Computed values

1. diffusion of the interstitial H along the coincidence interface of tetragonal MoSi2(110) with TiN(001), lattices matched 6:12 by surface cells, in-plane rotation 1.7°, TiN lattice strained to fit by 2.7% and -3.8%: r²SCAN (remark: this method missed its lab check; an idealized interface) segregation energy from the same defect in bulk MoSi2 (negative if bound) -1.04 eV
2. PbZrO3 (Pbam), Se on O's site, on the 4f site with 2 Zr neighbours at a mean 2.05 Å, in the growth that favours it most, with chemical potentials relative to the elements of -0.32 eV for Se and -1.47 eV for O: r2SCAN with HSE06 band edges (remark: an unsure finite-size correction; a lower state may be missing; not checked against measurements) formation energy with Fermi level at valence band top (charge +6) -3.67 eV
3. ordered Hf$_{0.5}$Zr$_{0.5}$O$_2$ (Pc), La dopant on a Hf site paired with a Mg dopant on a Hf site, polar orthorhombic phase, Hf and Zr in alternate (001) planes, charge -1, atom: O with 1 O at 1.51 Å, 1 Hf at 2.18 Å, 1 Mg at 2.23 Å and 1 Zr at 2.38 Å, 2.2 Å from the defect: PBEsol ΔSCF on r2SCAN geometries (remark: such values missed their lab check; less sure, as charge may have moved towards the hole) core-level O 1s binding-energy shift (relative to the same site in the perfect crystal) 2.35 eV, core-level O 1s binding-energy shift (relative to the mean over O's sites in the perfect crystal) 2.13 eV
4. wurtzite gallium nitride, Be dopant on a Ga site paired with a S dopant on a N site, charge 0, Cs symmetry, local vibrational mode: the 5th highest of 5, mostly of atoms other than the defect's Be, in a phonon gap: r²SCAN (remark: its lab check passed, but had no case like this) isotope shift of the harmonic wavenumber (³⁴S in place of ³²S at an S 2.14 Å from the defect's Be) -4.6 cm-1
5. one hydrogen atom introduced into the amorphous W$_4$N structure, averaged over cells, 50% occupancy of the most stable site in equilibrium with ideal H$_2$ gas: RPBE on rescaled r2SCAN geometries (remark: not checked against measurements; a learned potential made the glass) log10 of the gas pressure in bar (25 °C) 5.6, log10 of the gas pressure in bar (100 °C) 5.8, log10 of the gas pressure in bar (400 °C) 6.3
6. α-cristobalite SiO2(101) with 4.9 single silanols per nm², band of the O-H stretch of OH bonded to Hf and Zr (one mode per cell) at the reacting site after the step Zr-O-H* + HfCl4 → Zr-O-HfCl3* + HCl (earlier: ZrCl4 binds at O-H and loses Cl as HCl, then H2O replaces the grafted group's Cl with OH, releasing HCl (three times)), 1.6 nm² cell: GGA-PBEsol (remark: such values missed their lab check in r2SCAN+rVV10; the product may have lower forms) harmonic wavenumber 3686 cm-1
7. bare rutile TiO2(110), reaction H2 → H* + H* (dissociative adsorption), 1.15 nm² cell: r2SCAN+rVV10 (remark: a product with both H on O may be much lower; sensitive to the slab's thickness) zero-point correction to the reaction energy (from the separated reactants to the product) 0.18 eV
8. non-crystalline In–Ga–Zn oxide with [In]:[Ga]:[Zn] = 1:3:6, O atom (neighbours Ga at 1.79 Å (which has 4 O), Zn at 1.91 Å (4 O), Zn at 1.94 Å (4 O)), undefected host, quenched structure no. 6, broadening width 1 eV, energies corrected to reproduce the experimental peak in ZnO: LAK with a full core hole on r2SCAN geometries (remark: such values missed their lab check; a learned potential made the glass) onset of the O K-edge absorption (where the cross-section reaches 0.25 Mb) 532.14 eV, centroid of the O K-edge absorption (over 528 to 548 eV) 538.62 eV, peak energy of the O K-edge absorption (the only peak) 536.2 eV